First-principles data

formula & symmetry & system & functional & remark & result \\
\hline
TiTaSi4(1 1 0) surface & F222, orthorhombic & 8.3 Å thick layer & DFT (PBE) & - & density of states within about 0.2 eV of the Fermi energy 0.555 states/eV per atom \\
Si2CGe(11-20) surface & P3m1, trigonal & 5.2 Å thick layer & DFT (PBEsol) & - & density of states within about 0.2 eV of the Fermi energy 0.503 states/eV per atom \\
PtCuSn2(10-10) surface & P-3m1, trigonal & 10.6 Å thick layer & DFT (LDA) & doubtful: the k-mesh, or the interpolation on it, may be too coarse & density of states within about 0.2 eV of the Fermi energy 0.469 states/eV per atom \\
iron palladium(11-20) surface & R-3m, rhombohedral & 6.7 Å thick layer & DFT (PBE) & - & density of states within about 0.2 eV of the Fermi energy 0.903 states/eV per atom; spin polarisation near the Fermi level -62.68 %; maximum site-projected spin moment 3.140 μ_B \\